* MgO (magnesia) (#225), Sr replacing Mg (SrMg), neutral: DFT (r2SCAN) shortest Sr–O distance around Sr (×6) 2.29 Å, Sr–O bond-stretching force constant (6 nearest O neighbours) 7.1 eV/Å²
* alpha-Al2O3 (R-3c), Sr on Al's site, charge -1, Sr relaxed off the site: DFT (r2SCAN) length of each of the 3 shortest Sr–O contacts, counting neighbors of Sr and of its unrelaxed position 2.14 Å, Sr–O stretching force constant for the 3 nearest O atoms among the neighbors of Sr and of its initial site 14.0 eV/Å², length of the 4th to 6th shortest Sr···O contacts among O atoms neighboring Sr or its site before relaxation 2.46 Å, Sr–O stretching force constant for the 4th to 6th nearest O among the neighbors of Sr and of its initial site 2.8 eV/Å²